Simulation summary

[r2SCAN meta-GGA] BaCuZn2 (R3m): product of resistivity and electron mean free path along the least favourable axis = 32.1 ×10⁻¹⁶ Ω m²
[r2SCAN meta-GGA] ZnGa (Cmcm): product of resistivity and electron mean free path along the least favourable axis = 10.3 ×10⁻¹⁶ Ω m²
[r2SCAN meta-GGA] Ca₂Pd₄InGe₃ (P4̄m2): product of resistivity and electron mean free path along the least favourable axis = 28.7 ×10⁻¹⁶ Ω m²
[r2SCAN meta-GGA] Sc₄Ru₃Ag (R3̄m): product of resistivity and electron mean free path along the least favourable axis = 14.7 ×10⁻¹⁶ Ω m²
[r2SCAN meta-GGA] Sr₂Au₃In₄Sn (P4̄m2): product of resistivity and electron mean free path along the least favourable axis = 26.1 ×10⁻¹⁶ Ω m²
[r2SCAN meta-GGA] Ca₂LaAg₃ (P4/mmm): product of resistivity and electron mean free path along the least favourable axis = 16.6 ×10⁻¹⁶ Ω m²
[r2SCAN meta-GGA] Hf₂As (Pnma): product of resistivity and electron mean free path along the least favourable axis = 38.4 ×10⁻¹⁶ Ω m²
[r2SCAN meta-GGA] Sr₃Pd₄Si₂ (C2/m): product of resistivity and electron mean free path along the least favourable axis = 65.0 ×10⁻¹⁶ Ω m²
[r2SCAN meta-GGA] ScRu₂Al (P4/mmm): product of resistivity and electron mean free path along the least favourable axis = 7.51 ×10⁻¹⁶ Ω m²
[r2SCAN meta-GGA] Hf₃Ru₄Ga (R3̄m): product of resistivity and electron mean free path along the least favourable axis = 16.8 ×10⁻¹⁶ Ω m²
[r2SCAN meta-GGA] Hf₄MnCo₃ (Pmmm): product of resistivity and electron mean free path along the least favourable axis = 22.8 ×10⁻¹⁶ Ω m², current spin polarization = 24 %
[r2SCAN meta-GGA] LaZn₂ (P6₃/mmc): product of resistivity and electron mean free path along the least favourable axis = 23.1 ×10⁻¹⁶ Ω m²
[r2SCAN meta-GGA] Zr₃Ru₄Zn (R3̄m): product of resistivity and electron mean free path along the least favourable axis = 17.7 ×10⁻¹⁶ Ω m²
[r2SCAN meta-GGA] Nb₁₄RhGa (Cmmm): product of resistivity and electron mean free path along the least favourable axis = 16.1 ×10⁻¹⁶ Ω m²
[r2SCAN meta-GGA] Sr₂Mg₃InSn₄ (P4̄m2): product of resistivity and electron mean free path along the least favourable axis = 796 ×10⁻¹⁶ Ω m²
[r2SCAN meta-GGA] TiV3Ga2 (C2/m): product of resistivity and electron mean free path along the least favourable axis = 47.7 ×10⁻¹⁶ Ω m²
[r2SCAN+rVV10] Cs₃Ag₂CaBr₉ (P3̄m1): product of resistivity and electron mean free path along the least favourable axis = 232 ×10⁻¹⁶ Ω m²
[r2SCAN meta-GGA] Pd₅InSi (P4/mmm): product of resistivity and electron mean free path along the least favourable axis = 15.5 ×10⁻¹⁶ Ω m²
[r2SCAN meta-GGA] Sc₅ZnIn₃ (P6₃/mcm): product of resistivity and electron mean free path along the least favourable axis = 39.3 ×10⁻¹⁶ Ω m²
[r2SCAN meta-GGA] Hf₄Au₂CN (P3̄m1): product of resistivity and electron mean free path along the least favourable axis = 40.5 ×10⁻¹⁶ Ω m²
[r2SCAN meta-GGA] La3Rh3Zn (Cmcm): product of resistivity and electron mean free path along the least favourable axis = 38.4 ×10⁻¹⁶ Ω m²
[r2SCAN meta-GGA] La₂Cu₅Si₃ (Ibam): product of resistivity and electron mean free path along the least favourable axis = 19.5 ×10⁻¹⁶ Ω m²
[r2SCAN meta-GGA] Y₂MgCo₂ (P4/mbm): product of resistivity and electron mean free path along the least favourable axis = 33.6 ×10⁻¹⁶ Ω m²
[r2SCAN meta-GGA] Hf₄Ni₃Al₁₆ (P4/mmm): product of resistivity and electron mean free path along the least favourable axis = 24.2 ×10⁻¹⁶ Ω m²